At the r2SCAN+rVV10 level, glassy Ag7Sb43Se50 (remark: a learned potential made the glass; this method failed its lab check; its conductivities tend to be low) shows a Allen-Feldman thermal conductivity at 300 K of 0.174 W/(m K) and a thermal diffusivity at 300 K of 0.129 mm²/s.
According to r2SCAN+rVV10, glassy Sn0.65In0.2W0.15O2.05 (remark: a learned potential made the glass; this method failed its lab check; its conductivities tend to be low) has a Allen-Feldman thermal conductivity at 300 K of 0.711 W/(m K) and a thermal diffusivity at 300 K of 0.303 mm²/s.
According to r2SCAN+rVV10, glassy Zr0.76Y0.24O1.88 (remark: a learned potential made the glass; this method failed its lab check; its conductivities tend to be low) has a Allen-Feldman thermal conductivity at 300 K of 0.993 W/(m K) and a thermal diffusivity at 300 K of 0.403 mm²/s.
According to r2SCAN+rVV10, glassy Hf0.43Ta0.3Lu0.27O2.015 (remark: a learned potential made the glass; this method failed its lab check; its conductivities tend to be low) has a Allen-Feldman thermal conductivity at 300 K of 0.757 W/(m K) and a thermal diffusivity at 300 K of 0.310 mm²/s.
At the r2SCAN+rVV10 level, glassy Si0.44Al0.33Ca0.23OxNy (N/(N+O) = 0.5) (remark: a learned potential made the glass; this method failed its lab check; its conductivities tend to be low) shows a Allen-Feldman thermal conductivity at 300 K of 1.09 W/(m K) and a thermal diffusivity at 300 K of 0.506 mm²/s.
At the r2SCAN+rVV10 level, amorphous Ge32Se63S5 (remark: a learned potential made the glass; this method failed its lab check; its conductivities tend to be low) shows a Allen-Feldman thermal conductivity at 300 K of 0.152 W/(m K) and a thermal diffusivity at 300 K of 0.120 mm²/s.
At the r2SCAN+rVV10 level, glassy Si–C–H (38 at.% Si, 27 at.% C and 35 at.% H, 2.136 g/cm3) (remark: a learned potential made the glass; the alloy has partly unmixed; this method failed its lab check; its conductivities tend to be low) shows a Allen-Feldman thermal conductivity at 300 K of 0.723 W/(m K) and a thermal diffusivity at 300 K of 0.387 mm²/s.
According to r2SCAN+rVV10, amorphous Hf oxynitride with 43% N (remark: a learned potential made the glass; this method failed its lab check; its conductivities tend to be low) has a Allen-Feldman thermal conductivity at 300 K of 0.820 W/(m K) and a thermal diffusivity at 300 K of 0.334 mm²/s.